Simulation summary

Formula	Symmetry	Functional	Calculated band gap [eV]
CaN2Ti	R-3m	HSE06	0.85
Mn9O8Cl2	R-3m	r2SCAN+U	1.73
F3N2Os	C2/c	r²SCAN	0.64
Au3BiI6	P312	DD-RSH-CAM with spin-orbit coupling	2.24